Computed values

We ran rev-vdW-DF2 on solid Ag(C9H27Si4)(C11H20N2) (C9H27Si4 has SMILES C[Si](C)(C)[Si-]([Si](C)(C)C)[Si](C)(C)C, C11H20N2 has SMILES CC(C)(C)n1[c-][n+](C(C)(C)C)cc1) (molecular solid, P21/c, 4 f.u. per primitive cell) and found that its mean Ag-C bond length is 2.139 Å, its mean Ag-Si bond length is 2.393 Å, its smallest intermolecular H–H separation is 2.15 Å, its shortest intermolecular C···H distance is 2.85 Å, its shortest intermolecular Si···H distance is 3.33 Å and its shortest intermolecular Ag···C distance is 3.77 Å.